First-principles data

Sr2PdTeO6 (space group C2/m) was studied in r²SCAN, where its hole effective mass along b equals 1.7 m_0 and its mh* (∥ c) equals 2.6 m_0.
Within r2SCAN+rVV10, rhombohedral Hg2AgI (space group R3m) is found to have a basal-plane hole effective mass of 0.35 m_0 and a mh* (∥ c) of 0.11 m_0.
Within r2SCAN+U, NaMnFe2(PO4)3 (space group C2/c) is found to have a mh* along [10−1] of 28 m_0.
Within r²SCAN, orthorhombic Rb3IO5 (space group Cmcm) is found to have a mh* (∥ c) of 7.6 m_0, a hole effective mass along [100] of 22 m_0 and a hole effective mass along b of 29 m_0.
monoclinic IrAcLiO5 (space group C2/c) was studied in r²SCAN, where its hole effective mass at 7° from the normal to the bc plane equals 1.6 m_0, its hole effective mass along b equals 2.4 m_0 and its mh* (7° from c) equals 6.0 m_0.
monoclinic ZrCu2Ba2Se5 (space group C2/m) was studied in r2SCAN+rVV10, where its hole effective mass along b equals 0.38 m_0, its mh* (9° from c) equals 0.96 m_0 and its hole effective mass at 9° from the normal to the bc plane equals 1.1 m_0.
monoclinic Bi2F7 (space group P21/m) was studied in r2SCAN+rVV10, where its hole effective mass along [100] equals 0.88 m_0, its hole effective mass along b equals 1.7 m_0 and its out-of-plane hole effective mass (⊥ ab) equals 11 m_0.
Within r2SCAN+rVV10, triclinic C8H10Br2Cl4N6O2Pd (space group P-1) is found to have a hole effective mass along [100] of 3.9 m_0 and a hole effective mass mh* at 15° to the [01−1] axis of 43 m_0.
Ba2Sr3Nb10O30 (space group P1) was studied in r²SCAN, where its hole effective mass along [100] equals 1.0 m_0.
rhombohedral Ni2Sr3O6 (space group R-3c) was studied in r2SCAN+U, where its basal-plane hole effective mass equals 7.3 m_0 and its mh* (∥ c) equals 1.6 m_0.
Within r2SCAN+rVV10, monoclinic PbO2 (space group P21/m) is found to have a mh* (6° from c) of 1.3 m_0, a hole effective mass along b of 6.6 m_0 and a hole effective mass at 6° from the normal to the bc plane of 10 m_0.
Within r2SCAN+rVV10, orthorhombic PdRbCsS2 (space group Imm2) is found to have a hole effective mass along [100] of 1.0 m_0, a hole effective mass along b of 1.1 m_0 and a mh* (∥ c) of 2.9 m_0.
Within r²SCAN, tetragonal TiHfO4 (space group I41md) is found to have a basal-plane hole effective mass of 1.8 m_0 and a mh* (∥ c) of 2.6 m_0.
Within r²SCAN, rhombohedral UPbNa2O6 (space group R3) is found to have a basal-plane hole effective mass of 1.1 m_0 and a mh* (∥ c) of 1.1 m_0.
Within r²SCAN, LiBaScF6 (space group P-31c) is found to have a basal-plane hole effective mass of 10 m_0 and a mh* (∥ c) of 5.7 m_0.
Within r²SCAN, rhombohedral GaSr3N3 (space group R3m) is found to have a basal-plane hole effective mass of 5.8 m_0 and a mh* (∥ c) of 5.0 m_0.